First-principles data

Formula	Symmetry	System	Method	Remark	Mean in-plane stress, positive in tension [GPa]
orthorhombic GeSi$_{2}$O$_{6}$	C222	+1.6% biaxial strain in the (001) plane	GGA-PBE	-	1.534
hexagonal LaRu$_{3}$Si$_{2}$	P6/mmm	+1.5% biaxial strain in the (0001) plane	GGA-PBEsol	doubtful	1.493